Computed values

Ru2 Si1 Y2 in C2/c, monoclinic by r2SCAN meta-GGA -> formation enthalpy -0.62 eV/atom
Cl1 H5 Rb7 in Cmcm, orthorhombic by r2SCAN+rVV10 -> formation enthalpy -0.49 eV/atom
Mn6 P4 Zn1 in P-6m2, hexagonal by r2SCAN meta-GGA -> formation enthalpy -0.45 eV/atom
Ag1 Pd5 Sb1 in P4/mmm, tetragonal by r2SCAN meta-GGA -> formation enthalpy -0.23 eV/atom
GaHfS in P4/nmm by r2SCAN meta-GGA -> formation enthalpy -1.13 eV/atom
Y2Ag3 in I4/mmm by r2SCAN meta-GGA -> formation enthalpy -0.30 eV/atom
Ba2 Cu1 O2 Se1 in P4/mmm, tetragonal by r2SCAN meta-GGA -> formation enthalpy -2.03 eV/atom
Mg2ScHf3N6 in C2/m by r2SCAN meta-GGA -> formation enthalpy -1.81 eV/atom